r2SCAN run on Ni16MgCa2 (R3m) finished: calculated energy band gap = 0.00 eV
HSE06 run on LiNa2KH4 (Cmcm) finished: calculated energy band gap = 4.80 eV